{"formula": "MgZrIn", "sg": "Amm2", "xc": "DFT-r2SCAN", "colour CIELAB (L*)": 75, "colour CIELAB (a*)": -1, "colour CIELAB (b*)": 1, "colour CIELAB (C*)": 2}
{"formula": "tetragonal SrCa₂GeN", "sg": "P4/mmm", "xc": "DFT-r2SCAN", "reflectance (450 nm) [%]": 26, "reflectance (550 nm) [%]": 18, "reflectance (633 nm) [%]": 14, "reflectance (650 nm) [%]": 19}
{"formula": "monoclinic NiZr₂Se₄", "sg": "Cm", "xc": "DFT-r2SCAN", "plasma frequency [eV]": 0.36, "rms Fermi velocity [×10⁵ m/s]": 1.98, "resistivity times mean free path [×10⁻¹⁶ Ω m²]": 803, "lowest plasma frequency [eV]": 0.26, "highest plasma frequency [eV]": 0.41, "resistivity times mean free path along best axis [×10⁻¹⁶ Ω m²]": 654}
{"formula": "BaFe2S3", "sg": "Pm", "xc": "DFT-r2SCAN", "bulk over shear modulus": 2.03, "longitudinal sound speed [km/s]": 3.97, "transverse sound speed [km/s]": 2.16, "mean sound speed [km/s]": 2.41, "Debye temperature [K]": 255, "minimum lattice thermal conductivity [W/(m K)]": 0.58, "experiment": "BaFe2S3 (Cmcm): Debye temperature = 320 K (powder, from Debye-model fit to temperature dependence of 57Fe centre shift, Mössbauer centre shift)"}
{"formula": "orthorhombic GdRu₂SiC", "sg": "Cmcm", "xc": "DFT-r2SCAN", "remark": "metallic, and in good metals electrons carry most of the heat", "bulk over shear modulus": 2.29, "longitudinal sound speed [km/s]": 5.89, "transverse sound speed [km/s]": 3.09, "mean sound speed [km/s]": 3.46, "Debye temperature [K]": 417, "minimum lattice thermal conductivity [W/(m K)]": 1.1}
{"formula": "orthorhombic PrCr₂B₆", "sg": "Immm", "xc": "DFT-r2SCAN", "remark": "4f levels left out", "theoretical band gap [eV]": 0.00}
{"formula": "HfCo4Ag", "sg": "F-43m", "xc": "DFT-r2SCAN", "volume [Å³ per atom]": 13.3}
{"formula": "CaCo2Si4O12", "sg": "C2", "xc": "r²SCAN+U", "effective density of valence states at 300 K [per cm³]": 1.5e+20, "distance to the next valence band of its spin [eV]": 0.23, "distance to the valence top of the other spin [eV]": 0.10}
{"formula": "tetragonal PrPtSi", "sg": "I4₁md", "xc": "DFT-r2SCAN", "field gradient Vzz (Si) [×10²¹ V/m²]": 1.49, "field gradient's asymmetry (Si)": 0.36}
{"formula": "monoclinic Ca₃Ga₄Ge₄", "sg": "C2/m", "xc": "DFT-r2SCAN", "remark": "metallic, and in good metals electrons carry most of the heat", "bulk over shear modulus": 2.14, "longitudinal sound speed [km/s]": 4.36, "transverse sound speed [km/s]": 2.34, "mean sound speed [km/s]": 2.61, "Debye temperature [K]": 278, "minimum lattice thermal conductivity [W/(m K)]": 0.64}
{"formula": "TiVIn2", "sg": "P4/mmm", "xc": "DFT-r2SCAN", "colour CIELAB (L*)": 76, "colour CIELAB (a*)": -1, "colour CIELAB (b*)": 4, "colour CIELAB (C*)": 4}
{"formula": "triclinic TiGeSe₃", "sg": "P1̄", "xc": "r²SCAN+rVV10", "energy above hull [meV/atom]": 72, "cohesive energy [eV/atom]": 4.22, "density [g/cm³]": 5.15}
{"formula": "orthorhombic Ba₂InAlTe₅", "sg": "Cmc2₁", "xc": "r²SCAN+rVV10", "electrons per atom (filled shells, Ba 5p)": 6.0, "band centre from the valence band top (filled shells, Ba 5p) [eV]": -12.88, "electrons per atom (filled shells, In 5s)": 1.1, "band centre from the valence band top (filled shells, In 5s) [eV]": -5.48, "electrons per atom (filled shells, In 5p)": 1.7, "electrons per atom (filled shells, Al 3p)": 1.8}
{"formula": "CaMg6NiO8", "sg": "P4/mmm", "xc": "r²SCAN+U", "volume [Å³ per atom]": 9.9}
{"formula": "Mg3Cu2Ga3", "sg": "Cmcm", "xc": "DFT-r2SCAN", "states at the Fermi level [per eV per atom]": 0.31}
{"formula": "monoclinic CrTaTe₄", "sg": "C2/m", "xc": "r²SCAN+rVV10", "states at the Fermi level per eV per atom of its element (Cr 3d)": 0.086, "states at the Fermi level per eV per atom of its element (Ta 5d)": 0.27, "states at the Fermi level per eV per atom of its element (Te 5s)": 0.002, "states at the Fermi level per eV per atom of its element (Te 5p)": 0.093}
{"formula": "monoclinic Cu₈Fe₂O₅(PO₄)₄", "sg": "C2", "xc": "DFT-HSE06", "sizes of the largest moments within atomic spheres (Fe) [μB]": 4.04, "sizes of the largest moments within atomic spheres (Cu) [μB]": 0.77, "sizes of the largest moments within atomic spheres (O) [μB]": 0.13}
{"formula": "hexagonal Mg₁₄ZnSn", "sg": "P6̄m2", "xc": "DFT-r2SCAN", "absorption of a small sphere in water (400 to 700 nm) [μm²/μm³]": 5.2, "absorption of a small sphere in water (700 to 1350 nm) [μm²/μm³]": 1.4}
{"formula": "monoclinic Pd₅AuH₄", "sg": "C2/m", "xc": "DFT-r2SCAN", "states at the Fermi level per eV per atom of its element (Pd 4d)": 0.29, "states at the Fermi level per eV per atom of its element (Au 5d)": 0.13, "states at the Fermi level per eV per atom of its element (H 1s)": 0.073}
{"formula": "orthorhombic CaZn₇Al₅", "sg": "Imm2", "xc": "DFT-r2SCAN", "plasma frequency [eV]": 5.51, "rms Fermi velocity [×10⁵ m/s]": 8.10, "resistivity times mean free path [×10⁻¹⁶ Ω m²]": 14.2, "lowest plasma frequency [eV]": 4.48, "highest plasma frequency [eV]": 6.66, "resistivity times mean free path along best axis [×10⁻¹⁶ Ω m²]": 10.8}
{"formula": "orthorhombic CaPtSi₂", "sg": "Cmcm", "xc": "DFT-r2SCAN", "nearest neighbours (Si–Si) [Å]": 2.35, "nearest neighbours (Pt–Si) [Å]": 2.39, "nearest neighbours (Ca–Si) [Å]": 2.96}
{"formula": "rhombohedral CsHoS₂", "sg": "R3̄m", "xc": "r²SCAN+rVV10", "bulk over shear modulus": 1.64, "longitudinal sound speed [km/s]": 4.08, "transverse sound speed [km/s]": 2.37, "mean sound speed [km/s]": 2.63, "Debye temperature [K]": 257, "minimum lattice thermal conductivity [W/(m K)]": 0.53}
{"formula": "tetragonal SrEuCu₂Se₂F₂", "sg": "P4mm", "xc": "DFT-r2SCAN", "electron effective mass [electron masses]": 0.29}
{"formula": "tetragonal CoNi₂Rh", "sg": "I4̄m2", "xc": "DFT-r2SCAN", "states at the Fermi level [per eV per atom]": 0.82}